formula; symmetry; case; method; adsorption energy of H by r2SCAN [eV]; adsorption energy of CO by r2SCAN [eV]; adsorption energy of H less that of CO by r2SCAN [eV]
Pd3Te2; R32; (10-11) surface, slab: large; r2SCAN meta-GGA; 0.21; -0.84; 1.06